Within PBEsol, Ti2SbS (space group R3m) is found to have a lowest Γ-point phonon frequency excluding acoustic modes (imaginary reported as negative) of 151.5 cm^-1, an ab-plane electron-phonon resistivity at 300 K of 26.92 micro-ohm cm, a ρph(300 K) along c of 27.34 micro-ohm cm, an e-ph coupling constant of 0.406 and an electron mean free path (EMFP) at 300 K of 5.096 nm.